{"formula": "gaseous GaMe(OH2)", "case": "name: aqua(methyl)gallium", "xc": "binary-encounter-Bethe (BEB) theory on Hartree-Fock orbitals with an ωB97M-V threshold", "remark": "this method missed its lab check", "peak electron-impact TICS [Å²]": 9.21}
{"formula": "gas-phase dissociative electron attachment e⁻ + Y(NMe2)2(OH) → Y(NMe2)(OH) + NMe2⁻", "xc": "r2SCAN-D4//ωB97X-D3(BJ)", "remark": "not checked against measurements", "thermodynamic threshold energy at 0 K [eV]": 2.85}
{"formula": "structurally amorphous Ru₆₀Ta₁₅N₂₅", "case": "melt-quenched", "xc": "DFT-PBEsol", "remark": "its elements have begun to separate, so it may depend on the cell's size; a learned potential made the glass", "typical Ta–Ta NN distance [Å]": 3.15, "typical nearest-neighbour distance from Ta to N [Å]": 2.04, "typical nearest-neighbour distance from Ta to Ru [Å]": 2.65, "typical N–N NN distance [Å]": 2.67, "typical nearest-neighbour distance from N to Ru [Å]": 2.00, "typical Ru–Ru NN distance [Å]": 2.52}
{"formula": "cation-codoped polar orthorhombic Hf₀.₅Zr₀.₅O₂ containing Sc (9.38% of cation sites) and V (9.38% of cation sites)", "case": "stress-free, one quasi-random Hf13Zr13Sc3V3O64 cell", "xc": "DFT-HSE06", "remark": "not checked against measurements", "theoretical band gap Eg (counting any defect levels) [eV]": 3.38}
{"formula": "GaAlAs2 (P-4m2) with Zn on 3.12% of the Ga sites (3.4×10²⁰ cm⁻³)", "case": "ordered alloy, periodic array of neutral dopants, at the undoped r2SCAN lattice, no spin-orbit coupling", "xc": "DFT-r2SCAN", "remark": "not checked against measurements", "rigid-band Fermi energy measured downward from the valence band edge of the dopant-free host at matched hole density [eV]": 0.122, "rigid-band density of states at the Fermi level of the undoped host at the same hole concentration [per eV per cm³]": 4.7e+21}
{"formula": "SiH₃-SiH₃/OH⁻ etch reaction (silicon cluster model, Si-Si bond breaking, aqueous)", "case": "6 further explicit waters, etchant at 1 mol/L, associative path", "xc": "ωB97M-V/SMD//B3LYP-D4", "remark": "this method missed its lab check", "Gibbs free energy of the product complex relative to the separated reactants at 25 °C [kJ/mol]": -82.6}
{"formula": "I-covered Ge(100) at 7.8 I atoms/nm², starting from the clean p(2×2) buckled-dimer surface", "case": "removal of one surface atom as GeI2(g), 1.28 nm² cell", "xc": "r2SCAN+rVV10", "remark": "not checked against measurements; a rebuilt layer, which a real surface needn't reach; an upper bound", "removal energy at the easiest site found, with any ligands taken from the surface [eV]": 0.99}
{"formula": "interstitial hydrogen in amorphous indium gallium zinc oxide (In:Ga:Zn = 5:1:3)", "case": "168-atom sample no. 2, Fermi level at the conduction band minimum, against ½H2", "xc": "DFT-r2SCAN", "remark": "a learned potential made the glass; the activation energy is too high, to judge by measurements", "formation plus migration energy for long-range diffusion, from the lowest-energy site, charge state +1 [eV]": -0.23}